Computed values

With RPBE on r2SCAN geometries, we obtain for Pd diffusion by exchange with a vacancy in W2C (P-31m, no. 162) (on the W sublattice, in a pair with one W vacancy) (remark: the same calculation in r2SCAN missed its lab check) an E_a for diffusion at constant c_v of 2.74 eV.
With optB86b-vdW on r2SCAN geometries, we obtain for Sn diffusion by exchange with a vacancy in Ru2Al3 (I4/mmm, no. 139) (on the Al sublattice, in a pair with one Al vacancy) (remark: the same calculation in r2SCAN missed its lab check; an upper bound) an E_a for diffusion at constant c_v of 1.07 eV.
With PBEsol on r2SCAN geometries, we obtain for Bi diffusion by exchange with a vacancy in RuAl (Pm-3m, no. 221) (on the Al sublattice, in a pair with one Al vacancy) (remark: the same calculation in r2SCAN missed its lab check; a structure wasn't relaxed in its final electronic state; an upper bound; the vacancy wasn't relaxed in its final electronic state) an E_a for diffusion at constant c_v of 2.89 eV.
Calculations on Ca diffusion by exchange with a vacancy in TaSi2 (P6_222, no. 180) (on the Si sublattice, in a pair with one Si vacancy) with optB86b-vdW on r2SCAN geometries (remark: the same calculation in r2SCAN missed its lab check) yield an E_a for diffusion at constant c_v of 0.62 eV.
Calculations on Cu diffusion by exchange with a vacancy in ScAl (Pm-3m, no. 221) (on the Sc sublattice, in a pair with one Sc vacancy) with RPBE on r2SCAN geometries (remark: the same calculation in r2SCAN missed its lab check; the whole cell distorts, so it may depend on the cell's size; may not be converged with the cell's size; an upper bound) yield an E_a for diffusion at constant c_v of 1.36 eV.
With RPBE on r2SCAN geometries, we obtain for Re diffusion by exchange with a vacancy in IrSi (Pnma, no. 62) (substitutional on the Ir site, paired with an Ir vacancy, b < a < c setting) (remark: the same calculation in r2SCAN missed its lab check) an E_a for diffusion at constant c_v of 2.62 eV.
With RPBE on r2SCAN geometries, we obtain for Ca migration by the vacancy mechanism in Ti2AlC (P63/mmc) (on Al's site, paired with a vacancy of Al) (remark: the same calculation in r2SCAN missed its lab check; a structure wasn't relaxed in its final electronic state) an E_a for diffusion at constant c_v of 0.77 eV.
With r²SCAN, we obtain for Cd diffusion by exchange with a vacancy in MoN (Pnma, no. 62) (Mo-site substitution plus Mo vacancy, b < c < a cell convention) (remark: this method missed its lab check; the perfect host can distort, which makes this less sure; a structure wasn't relaxed in its final electronic state) an E_a for diffusion at constant c_v of 2.32 eV.
Calculations on Rh diffusion by exchange with a vacancy in NbAl3 (I4/mmm, no. 139) (on the Al sublattice, in a pair with one Al vacancy) with r²SCAN (remark: this method missed its lab check) yield an E_a for diffusion at constant c_v of 1.91 eV.
With PBEsol on r2SCAN geometries, we obtain for Cd diffusion by exchange with a vacancy in MoP (P-6m2, no. 187) (on the Mo sublattice, in a pair with one Mo vacancy) (remark: the same calculation in r2SCAN missed its lab check; a structure wasn't relaxed in its final electronic state; a saddle isn't fully relaxed) an E_a for diffusion at constant c_v of 3.80 eV.
With optB86b-vdW on r2SCAN geometries, we obtain for Ga diffusion by exchange with a vacancy in VN (P-6m2, no. 187) (on the N sublattice, in a pair with one N vacancy) (remark: the same calculation in r2SCAN missed its lab check; a structure wasn't relaxed in its final electronic state; an upper bound) an E_a for diffusion at constant c_v of 2.69 eV.
With optB86b-vdW on r2SCAN geometries, we obtain for Co diffusion by exchange with a vacancy in IrAl (Pm-3m, no. 221) (on the Al sublattice, in a pair with one Al vacancy) (remark: the same calculation in r2SCAN missed its lab check) an E_a for diffusion at constant c_v of 2.85 eV.